Calculated properties

r2SCAN shifted to the HSE06 gap run on CuScSnS3 (P21/m) finished: refractive index at 589 nm (at 41° from a) = 3.36, refractive index at 589 nm (at 25° from c) = 3.47, refractive index at 589 nm (along b) = 3.49
r2SCAN+rVV10 shifted to the HSE06 gap run on C12H10BrN3O2S (P-1) finished: refractive index at 589 nm (at 50° from c) = 1.59, refractive index at 589 nm (at 19° from b) = 2.07, refractive index at 589 nm (at 29° from a) = 2.61
r2SCAN shifted to the HSE06 gap run on CaPbGa4O8 (Imm2) finished: refractive index at 589 nm (along a) = 1.94, refractive index at 589 nm (along b) = 1.97, refractive index at 589 nm (along c) = 1.94
r2SCAN+rVV10 shifted to the HSE06 gap run on NaAuI6 (P-1) finished: refractive index at 589 nm (at 42° from a) = 2.42, refractive index at 589 nm (at 44° from c) = 2.89, refractive index at 589 nm (at 48° from a) = 3.65
r2SCAN+rVV10 shifted to the HSE06 gap run on Tl2ZrBr4Cl2 (C2/m) finished: refractive index at 589 nm (at 52° from a) = 2.17, refractive index at 589 nm (along b) = 2.20, refractive index at 589 nm (at 14° from c) = 2.23
r2SCAN+U+rVV10 shifted to the HSE06 gap run on CaMn3Cl8 (R-3m) finished: refractive index at 589 nm (across c) = 1.82, refractive index at 589 nm (along c) = 1.78
r2SCAN+rVV10 shifted to the HSE06 gap run on C20H20Cl4CuN14 (P-1) finished: refractive index at 589 nm (at 24° from c) = 1.69, refractive index at 589 nm (at 47° from a) = 1.83, refractive index at 589 nm (at 23° from b) = 1.85
r2SCAN shifted to the HSE06 gap run on KCu2NbS4 (Ama2) finished: refractive index at 589 nm (along a) = 2.49, refractive index at 589 nm (along b) = 2.50, refractive index at 589 nm (along c) = 2.65
r2SCAN+rVV10 shifted to the HSE06 gap run on C9H12F9OP (R3c) finished: refractive index at 589 nm (across c) = 1.50, refractive index at 589 nm (along c) = 1.51
r2SCAN+rVV10 shifted to the HSE06 gap run on Na2CuMgBr5 (Cmc21) finished: refractive index at 589 nm (along a) = 1.86, refractive index at 589 nm (along b) = 1.85, refractive index at 589 nm (along c) = 1.85
r2SCAN shifted to the HSE06 gap run on CuZn(SeO3)2 (P21/c) finished: refractive index at 589 nm (at 18° from a) = 2.03, refractive index at 589 nm (along b) = 2.03, refractive index at 589 nm (at 16° from c) = 2.16
r2SCAN+rVV10 shifted to the HSE06 gap run on RbK2MnS4 (I-42m) finished: refractive index at 589 nm (across c) = 3.11, refractive index at 589 nm (along c) = 2.52
r2SCAN+rVV10 shifted to the HSE06 gap run on C2H7O2N3 (P-1) finished: refractive index at 589 nm (at 40° from a) = 1.53, refractive index at 589 nm (at 35° from c) = 1.75, refractive index at 589 nm (at 27° from b) = 1.84
r2SCAN shifted to the HSE06 gap run on Ba2BiSbO6 (R-3) finished: refractive index at 589 nm (across c) = 2.24, refractive index at 589 nm (along c) = 2.21
r2SCAN+rVV10 shifted to the HSE06 gap run on K3Ce2ZrSe6 (C2/m) finished: refractive index at 589 nm (along b) = 2.01, refractive index at 589 nm (at 36° from c) = 2.33, refractive index at 589 nm (at 18° from a) = 2.46
r2SCAN shifted to the HSE06 gap run on LaBiO2Se (P21/m) finished: refractive index at 589 nm (along b) = 2.64, refractive index at 589 nm (along a) = 2.65, refractive index at 589 nm (perpendicular to the ab plane) = 2.76
r2SCAN+rVV10 shifted to the HSE06 gap run on NaBa2AcTe4 (P2/m) finished: refractive index at 589 nm (at 43° from a) = 2.63, refractive index at 589 nm (along b) = 2.66, refractive index at 589 nm (at 24° from c) = 2.72
r2SCAN+rVV10 shifted to the HSE06 gap run on Cs3RbNa2Bi2 (P3m1) finished: refractive index at 589 nm (across c) = 2.82, refractive index at 589 nm (along c) = 3.35
r2SCAN shifted to the HSE06 gap run on MgB2C2 (Cmce) finished: refractive index at 589 nm (along a) = 3.67, refractive index at 589 nm (along b) = 3.57, refractive index at 589 nm (along c) = 2.73
r2SCAN shifted to the HSE06 gap run on KSr2TaO5 (Immm) finished: refractive index at 589 nm (along a) = 1.89, refractive index at 589 nm (along b) = 1.89, refractive index at 589 nm (along c) = 1.96
r2SCAN shifted to the HSE06 gap + SOC run on orthorhombic cesium lead tribromide (Pnma) finished: refractive index at 589 nm (along a) = 2.32, refractive index at 589 nm (along b) = 2.45, refractive index at 589 nm (along c) = 2.27
r2SCAN shifted to the HSE06 gap run on ScNbIr2Sb2 (Pmn21) finished: refractive index at 589 nm (along a) = 4.75, refractive index at 589 nm (along b) = 4.74, refractive index at 589 nm (along c) = 4.74
r2SCAN shifted to the HSE06 gap + SOC run on HgAtF (P-1) finished: refractive index at 589 nm (along b) = 1.99, refractive index at 589 nm (at 33° from c) = 2.55, refractive index at 589 nm (at 41° from a) = 3.13
r2SCAN shifted to the HSE06 gap run on lithium tetrafluoroaurate (LiAuF4) (C2/c) finished: refractive index at 589 nm (along b) = 1.58, refractive index at 589 nm (nearly perpendicular to the ab plane) = 1.67, refractive index at 589 nm (at 10° from a) = 1.75
r2SCAN+rVV10 shifted to the HSE06 gap run on Ba5P4 (Pnma) finished: refractive index at 589 nm (along a) = 3.53, refractive index at 589 nm (along b) = 3.72, refractive index at 589 nm (along c) = 3.77
r2SCAN+U shifted to the HSE06 gap run on AgUF6 (P42/mcm) finished: refractive index at 589 nm (across c) = 1.73, refractive index at 589 nm (along c) = 1.69
r2SCAN shifted to the HSE06 gap run on PrOsH5 (Cmcm) finished: refractive index at 589 nm (along a) = 2.76, refractive index at 589 nm (along b) = 2.74, refractive index at 589 nm (along c) = 3.25
r2SCAN+U shifted to the HSE06 gap run on Fe4Nb2O9 (Cc) finished: refractive index at 589 nm (at 4° from c) = 2.31, refractive index at 589 nm (nearly perpendicular to the bc plane) = 2.42, refractive index at 589 nm (along b) = 2.43
r2SCAN shifted to the HSE06 gap run on Np2PuO6 (Immm) finished: refractive index at 589 nm (along a) = 2.52, refractive index at 589 nm (along b) = 2.74, refractive index at 589 nm (along c) = 2.80
r2SCAN+rVV10 shifted to the HSE06 gap run on Tl2(SeO3)3 (P21/c) finished: refractive index at 589 nm (at 38° from a) = 2.02, refractive index at 589 nm (at 47° from c) = 2.11, refractive index at 589 nm (along b) = 2.13
r2SCAN+rVV10 shifted to the HSE06 gap run on Zn2(TeO3)Cl2 (Pccn) finished: refractive index at 589 nm (along a) = 1.89, refractive index at 589 nm (along b) = 1.89, refractive index at 589 nm (along c) = 1.87
r2SCAN shifted to the HSE06 gap run on strontium germanate (SrGeO3) (C2/c) finished: refractive index at 589 nm (at 30° from c) = 1.73, refractive index at 589 nm (along b) = 1.75, refractive index at 589 nm (at 40° from a) = 1.76